DFT results

With PBEsol ΔSCF on r²SCAN+rVV10 geometries, we obtain for a Mo atom (bonded to 2 O and 2 Cl, and to O of the surface) of intact adsorbed MoO2Cl2 on (001)-oriented monoclinic HfO2 after surface hydroxylation (7.6 × 10¹⁴ OH/cm² in bridging sites) (coverage 0.95 per nm²) (remark: its lab check passed, but had no case like this; its calibration, in a metal, may not carry over; less sure, as electrons probably drifted into a level that the hole pulls down; functionals disagree widely; less sure for a transition metal in a compound) a Mo 3d5/2 binding energy (referenced to the vacuum level of the adsorbate-free surface, calibrated to one measured line) of 237.37 eV. With PBEsol ΔSCF on r²SCAN+rVV10 geometries, we obtain for a Mo atom (bonded to 6 F, and to P of the surface) of intact adsorbed MoF6 on clean InP(110) slab (coverage 0.68 per nm²) (remark: its lab check passed, but had no case like this; its calibration, in a metal, may not carry over; less sure, as electrons probably drifted into a level that the hole pulls down; functionals disagree widely; less sure for a transition metal in a compound) a Mo 3d5/2 binding energy (referenced to the vacuum level of the adsorbate-free surface, calibrated to one measured line) of 237.32 eV. With r²SCAN ΔSCF on r²SCAN+rVV10 geometries, we obtain for a surface Mo atom (bonded to H, 2 O and 10 Mo; 1.1 Å below the adsorbate-free surface's top heavy atom) beside reacted SiH2(NEt2)2 (split into C8H21N2Si (on O) and H (on Mo)) on O-covered Mo(110) (0.50 ML, threefold sites, 2×1) (coverage 0.55 per nm²) (remark: its lab check passed, but had no case like this; other products may be lower) a Mo 3d5/2 binding energy (referenced to the Fermi level, calibrated to one measured line) of 228.17 eV, a XPS chemical shift of Mo 3d5/2 from the substrate component of 0.27 eV, a Mo 3d5/2 core-level shift excluding final-state screening, relative to the same line of the substrate of 0.39 eV and a ΔBE_final(Mo 3d5/2) vs. substrate peak of -0.12 eV. Calculations on a Mo atom (in C6MoO5; bonded to 6 C) of reacted Mo(CO)6 (split into C6MoO5 (on Al) and O (on Al)) on bare Al(111) (coverage 0.91 per nm²) with PBEsol ΔSCF on r²SCAN+rVV10 geometries (remark: its lab check passed, but had no case like this; its calibration, in a metal, may not carry over; other products may be lower; less sure for a transition metal in a compound) yield a Mo 3d5/2 binding energy (referenced to the Fermi level, calibrated to one measured line) of 227.95 eV. With r²SCAN ΔSCF on r²SCAN+rVV10 geometries, we obtain for a Mo atom (bonded to 6 F, and to O of the surface) of intact adsorbed MoF6 on bare bixbyite In2O3(111) (coverage 0.56 per nm²) (remark: its lab check passed, but had no case like this; partly dissociated, with a bond stretched by over 18%; its calibration, in a metal, may not carry over; at best metastable, as a reacted form is lower; a bond of the surface opens; less sure, as electrons probably drifted into a level that the hole pulls down; functionals disagree widely; less sure for a transition metal in a compound) a Mo 3d5/2 binding energy (referenced to the vacuum level of the adsorbate-free surface, calibrated to one measured line) of 239.10 eV. With PBEsol ΔSCF on r²SCAN+rVV10 geometries, we obtain for a Mo atom (in Cl2MoO2; bonded to 2 O and 2 Cl, and to Cl of the surface) of reacted MoO2Cl2 (turned into Cl3MoO2 (with Cl from the slab, on Si)) on Si0.5Ge0.5(100)-2×1 with 1 ML of Cl (one on every dimer atom) (coverage 0.82 per nm²) (remark: its lab check passed, but had no case like this; one random arrangement of the alloy; its calibration, in a metal, may not carry over; other products may be lower; less sure, as electrons probably drifted into a level that the hole pulls down; functionals disagree widely; less sure for a transition metal in a compound) a Mo 3d5/2 binding energy (referenced to the vacuum level of the adsorbate-free surface, calibrated to one measured line) of 236.55 eV. Calculations on a Mo atom (in F5Mo; bonded to 5 F, and to Pt of the surface) of the adsorbed product of the step MoF6 → MoF5* + F* on bare Pt(111) (coverage 0.94 per nm²) with PBEsol ΔSCF on r²SCAN+rVV10 geometries (remark: its lab check passed, but had no case like this; the program warned about the relaxation's electronic state; its calibration, in a metal, may not carry over; the product may have lower forms; less sure for a transition metal in a compound) yield a Mo 3d5/2 binding energy (referenced to the Fermi level, calibrated to one measured line) of 230.99 eV. With PBEsol ΔSCF on r²SCAN+rVV10 geometries, we obtain for a Mo atom (in C12H31MoN4; bonded to 4 N, and to O of the surface) of reacted Mo(NtBu)2(NMe2)2 (turned into C12H31MoN4 (with H from the slab, on O)) on Si(100)-(2×1), with one OH and one H on each dimer, and every OH on the same side of the row (coverage 0.42 per nm²) (remark: its lab check passed, but had no case like this; the surface is metastable, as it has a lower form; its calibration, in a metal, may not carry over; other products may be lower; less sure, as electrons probably drifted into a level that the hole pulls down; less sure for a transition metal in a compound) a Mo 3d5/2 binding energy (referenced to the vacuum level of the adsorbate-free surface, calibrated to one measured line) of 234.66 eV. Calculations on a Mo atom (bonded to 4 Ta of the surface) of reacted MoCl5 (split into Mo (on Ta) and 5 × Cl (on Ta)) on clean (110) surface of tantalum (coverage 0.81 per nm²) with RPBE ΔSCF on r²SCAN+rVV10 geometries (remark: its lab check passed, but had no case like this; its calibration, in a metal, may not carry over; other products may be lower; less sure for a transition metal in a compound) yield a Mo 3d5/2 binding energy (referenced to the Fermi level, calibrated to one measured line) of 226.71 eV. With LAK ΔSCF on r²SCAN geometries, we obtain for a Mo atom (bonded to 1 Si at 2.50 Å and 12 Mo at 2.68 to 3.14 Å; bonded to the added Si; 2.3 Å into the electrode from the electrode's outer plane) at Si on Mo's site (0.3 Å into the electrode from the electrode's outer plane) in a stack of amorphous Al2O3 between Mo(110) electrodes with 6.2 more O per nm² (remark: atoms' shifts narrowly missed their lab check; one small model of the interface; the stack has a lower, rebuilt form) a Mo 3d5/2 BE (vs. EF, calibrated to one measured line) of 228.00 eV and a Mo 3d core-electron binding energy (CEBE) minus its mean inside the electrode without the defect of -0.12 eV.